First-principles data

Calculations on H_i in a-In-Ga-Zn-O (In:Ga:Zn = 5:1:6) (averaged across sites) with HSE06 (relaxed in HSE06) (remark: a learned potential made the glass; not checked against measurements; in r2SCAN it would probably ionise first at some sites) yield a lowest single-hop barrier (charge -1, H moves among the metals) of 0.80 eV.

Calculations on a molecule of H2 occupying an interstice in an amorphous oxide of In and Ga in the atomic ratio 2:1 (mean over sites next to voids) with HSE06 (relaxed in HSE06) (remark: a learned potential made the glass; not checked against measurements) yield a lowest single-hop barrier (charge 0, from H2 to one H on metal and a hydroxyl) of 0.72 eV and a lowest single-hop barrier (charge 0, H2 moves to another place) of 1.19 eV.

Calculations on a single H substituting for one O in amorphous Ga–Zn oxide of composition Ga:Zn = 1:2 (average of 4 sites, each surrounded by 1 Ga + 2 Zn) with HSE06 (remark: a learned potential made the glass; not checked against measurements) yield a lowest single-hop barrier (charge +1, from H on metal to a hydroxyl) of 1.17 eV.

With DD-PBE0, we obtain for oxygen vacancy in amorphous indium–zinc oxide (In:Zn atomic ratio 1:2) (averaged across sites) (remark: a learned potential made the glass; not checked against measurements; only 12 of 28 sites gave a value; in r2SCAN it would probably ionise first at most sites; a larger cell would probably lower r2SCAN's barrier at most sites) a lowest single-hop barrier (charge 0, the vacancy moves) of 1.73 eV.

With HISS, we obtain for H_O in a-InGaZnO4 (cooling rate 270 K/ps) (averaged across sites) (remark: a learned potential made the glass; not checked against measurements; in r2SCAN it would probably ionise first at some sites) a lowest single-hop barrier (charge +1, from H on metal to a hydroxyl) of 1.60 eV and a lowest single-hop barrier (charge +1, H moves among the metals) of 1.62 eV.

With DD-PBE0, we obtain for the V_O-2H complex in a-InGaZnO with In:Ga:Zn = 1:1:2 (averaged across sites) (remark: a learned potential made the glass; not checked against measurements; in r2SCAN it would probably ionise first at some sites) a lowest single-hop barrier (charge 0, H moves among the metals) of 0.94 eV, a lowest single-hop barrier (charge 0, from two H on metals to H2) of 1.30 eV and a lowest single-hop barrier (charge 0, from two H on metals to one H on metal and a hydroxyl) of 1.15 eV.

With HSE06, we obtain for the V_O-2H complex in a-InGaZnO with In:Ga:Zn = 2:1:3 (averaged across sites) (remark: a learned potential made the glass; not checked against measurements; a larger cell would probably lower r2SCAN's barrier at some sites) a lowest single-hop barrier (charge 0, from two H on metals to one H on metal and a hydroxyl) of 1.11 eV.

Calculations on H_i in a-In-Ga-Zn-O (In:Ga:Zn = 1:3:2) (averaged across sites) with r2SCAN (remark: a learned potential made the glass; not checked against measurements; in r2SCAN it would probably ionise first at some sites) yield a lowest single-hop barrier (charge -1, H moves among the metals) of 0.76 eV.